Task: estimate the DFT (PBEsol) result for Ti5Mn3Ge4 (C2/m).
Answer: calculated band gap 0.00 eV

Task: estimate the LDA+SOC result for trigonal ZrSnPt$_3$Se$_{10}$ (P3m1) (at a pressure of 1.5 GPa).
Answer: electronic DOS in a window of about ±0.4 eV centered on the Fermi energy 0.217 states/eV per atom

Q: What does vdW-DF3-opt2 give for rhombohedral Zr$_2$B (R3m)?
A: The electronic DOS in a window of about ±0.2 eV centered on the Fermi energy is 0.819 states/eV per atom.

Q: What does r2SCAN+rVV10 give for trigonal HfZrSnTe6 (#156)?
A: The atomic volume is 31.7 A^3/atom.

Task: estimate the r2SCAN meta-GGA result for monoclinic ZrO$_2$ (C2/m).
Answer: D$_{calc}$ 4.577 g/cm³, average nearest-neighbor distance 2.062 Å, lattice constant a 6.147 Å, b lattice parameter 8.928 Å, c 5.739 Å and β (conventional cell) 121.6 °
As measured, ZrO2 (phase not stated) has a density of 5.68 g/cm³ (powder, 298 K).

Q: What does SevenNet-l3i5+D3(BJ) (machine-learned potential) give for BaCaPF (P4/nmm)?
A: The atomic volume is 25.4 A^3/atom.

Q: What does r2SCAN+rVV10 give for ScAgS2 (P-421m)?
A: The E$_f$ is -1.45 eV atom⁻¹.

Task: estimate the DFT (PBEsol) result for orthorhombic B$_5$P$_2$As$_2$Sb (Imm2).
Answer: E$_f$ -0.06 eV atom⁻¹

Q: What does BEEF-vdW give for trigonal HfSeTe (P$\bar{3}$m1)?
A: The atomic volume is 29.8 A^3/atom.

Task: estimate the HSE06 hybrid DFT result for tetragonal RbBaAgVSe$_4$ (I$\bar{4}$) (remark: doubtful).
Answer: calculated band gap 0.67 eV

Q: What does HSEsol give for trigonal HfMoS$_3$Te (P3m1) ((0001) plane strained biaxially by +1.6%)?
A: The electronic DOS in a window of about ±0.2 eV centered on the Fermi energy is 0.241 states/eV per atom.

Q: What does rev-vdW-DF2 give for orthorhombic BaAsF (Cmcm) ((001) plane strained biaxially by -2%)?
A: The E$_{strained}$ − E$_{unstrained}$ is 6.213 meV per atom and the average in-plane stress (tensile positive) is -2.170 GPa.

Task: estimate the DFT (PBEsol) result for tetragonal MgIn$_2$GeN$_4$ (I$\bar{4}$2m) (remark: doubtful).
Answer: orientationally averaged electronic relative permittivity ε$_r$,∞ 6.939 and orientationally averaged refractive index in the long-wavelength limit 2.634

Task: estimate the r2SCAN+rVV10 result for hexagonal MoSe$_2$ (P6$_3$mc).
Answer: lowest optical phonon frequency at Γ (imaginary shown as negative) 27.04 cm⁻¹

Task: estimate the MACE-MPA-0 (machine-learned potential) result for orthorhombic Ba$_4$BiCl$_5$ (Immm).
Answer: polycrystalline shear modulus in the Voigt-Reuss-Hill approximation 12.17 GPa, Hill-averaged Young's modulus 31.10 GPa, Poisson's ratio (Hill) 0.278, polycrystalline longitudinal sound velocity 3.174 km/s, aggregate shear-wave velocity V$_S$ 1.759 km/s and Debye temperature derived from elastic moduli 171.3 K

Q: What does SCAN give for WCu3 (Pm-3m) (on the lattice of WRu3)?
A: The calculated band gap is 0.00 eV.